{"compound": "polar orthorhombic (Pca21) HfO2 with Pr on 6.25% of the cation sites and compensating vacancies on 1.56% of the O sites", "system": "stress-free, one quasi-random Hf30Pr2O63 cell, uniform polarization reversal with oxygen crossing the cation planes, through Pbcm", "method": "HSE06 on r2SCAN+rVV10 geometries", "remark": "4f levels left out", "calculated E_g (at the transition state) [eV]": 4.92}
{"compound": "N vacancy near the Si3N4/GaN interface, polar faces of GaN", "system": "2.2 Å from the N-face GaN (000-1) interface (interface 2) into the amorphous Si3N4, bonded to 3 Si", "method": "TASK", "remark": "one site in one model; its rebonding leaves an atom further out short of a bond; not converged with the cell's size; the same calculation in HSE06 missed its lab check", "U_eff = E(q+1) + E(q−1) − 2E(q) at q = +1 [eV]": 2.38}
{"compound": "protolytic elimination of HF from Ta(NH2)3F2 + NH3 to form Ta(NH2)4F in the gas phase", "method": "ωB97X-D3(BJ)", "newly formed Ta–N bond distance in product 1 [Å]": 2.00, "Ta-N Mayer BO (bond formed, product 1)": 1.20, "q_Ta (Hirshfeld, product 1) [e]": 0.77, "newly formed H–F bond distance in product 2 [Å]": 0.93, "Mayer bond order of the second product's new hydrogen–fluorine bond": 0.97}
{"compound": "bilayer of H-MoSeTe (Se-Mo-Te from the bottom) in AbA CbC stacking", "system": "stacking sequence read from the bottom up, capital letters denote anions", "method": "rev-vdW-DF2 with spin-orbit coupling", "remark": "not checked against measurements", "calculated E_g [eV]": 0.71}
{"compound": "Si(100)-(2×1), with one H on each dimer atom", "system": "Cl atom (bonded to Nb; Cl-Nb 2.33 Å; one of 4 alike) of intact adsorbed NbCl5, coverage 0.85 per nm²", "method": "PBEsol ΔSCF on r2SCAN+rVV10 geometries", "remark": "not checked against measurements; less sure, as electrons probably drifted into a level that the hole pulls down", "Cl 2p3/2 chemical shift referenced to gas-phase NbCl5, mean of 5 Cl bonded to Nb [eV]": -2.17}
{"compound": "tetragonal Al2SbAs", "space_group": "P-4m2", "system": "Co interstitial defect, ordered phase of the alloy", "method": "DD-RSH-CAM", "remark": "a lower state may be missing; a further charge may be stable; this method missed its lab check", "minimum stable charge state [e]": 0.00}
{"compound": "CH2NH2 adsorbed on Si-terminated Mo5Si3(110)", "method": "r2SCAN+rVV10//rev-vdW-DF2", "remark": "the same calculation in rev-vdW-DF2 missed its lab check", "formation energy taking CH4(g), NH3(g) and H2(g) as reference states [eV]": 0.40}
{"compound": "cubic ScAl", "space_group": "Pm-3m", "system": "W dissolved, chemical potentials bounded by the elemental phases or spontaneous vacancy formation, competing compounds not considered", "method": "optB86b-vdW on r2SCAN geometries", "remark": "the same calculation in r2SCAN missed its lab check; this route is in doubt", "Sc-rich equilibrium activation enthalpy of diffusion via V_Sc, with its most stable site as the zero of energy [eV]": 5.11, "Sc-rich equilibrium activation enthalpy of diffusion via V_Al, with its most stable site as the zero of energy [eV]": 3.45, "Al-rich equilibrium activation enthalpy of diffusion via V_Sc, with its most stable site as the zero of energy [eV]": 2.25, "Al-rich equilibrium activation enthalpy of diffusion via V_Al, with its most stable site as the zero of energy [eV]": 4.40}
{"compound": "cyclo[C(CH2CH3)CH2CH2CH2CH](a) → cyclo[C(CH2CH3)CH2CH2CHCH](a) + H(a) step on a NiAl(100) slab with Al termination", "method": "RPBE//rev-vdW-DF2", "remark": "not checked against measurements", "ΔE_r (each adsorbed species calculated separately) [eV]": -0.19}
{"compound": "surface-hydroxylated α-Al2O3(0001) with bridge-bonded OH at an areal density of 15.3 nm⁻²", "system": "band of the bend of OH bonded to two Al (the highest in wavenumber of 3 such; 6 modes per cell) at the reacting site before the step O-H* + HfBr4 → O-HfBr3* + HBr, slab model with a cell area of 1.4 nm²", "method": "rev-vdW-DF2", "remark": "such values missed their lab check in r2SCAN+rVV10", "harmonic vibrational frequency (intensity-weighted average) [cm-1]": 905}
{"compound": "amorphous In-Zn oxide (In:Zn = 2:1)", "system": "O atom (of a hydroxyl; neighbours Zn at 1.91 Å (which has 4 O), In at 2.30 Å (6 O); H at 0.976 Å; 0.98 Å from the defect) at interstitial H (charge +1; as a hydroxyl; nearest metals Zn at 2.4 Å, In at 2.6 Å, In at 2.8 Å, In at 2.9 Å and In at 3.0 Å), 1 eV broadening, energy scale calibrated to ZnO's measured peak", "method": "LAK with a full core hole on r2SCAN geometries", "remark": "such values missed their lab check; a learned potential made the glass; the structure isn't a minimum in HSE06", "O K-edge absorption onset at a cross section of 0.25 Mb [eV]": 532.90, "E_centroid (O K-edge XAS, 528–548 eV) [eV]": 539.29, "oxygen K-edge absorption peak energy (1st of 2 peaks) [eV]": 537.3, "energy of the 2nd of 2 peaks in the O K-edge XANES [eV]": 539.8}
{"compound": "HfZrO4", "space_group": "Pc", "system": "Al replacing Zr adjacent to an O vacancy, polar orthorhombic phase, Hf and Zr in alternate (001) planes, charge 0, spin 1/2, on the O site with 2 Hf and 2 Zr at a mean 2.19 Å, about C1 symmetry, nucleus: O with 2 Hf at 2.11 to 2.19 Å and 2 Zr at 2.19 to 2.36 Å, 4.11 Å from the atom with the most spin", "method": "PBEsol on HSE06 geometries", "isotropic ¹⁷O HFCC [MHz]": -5.82, "axial component of the ¹⁷O hyperfine tensor, (A∥ − A_iso)/2 [MHz]": -2.48, "Voronoi spin population of the atom [electrons]": 0.047}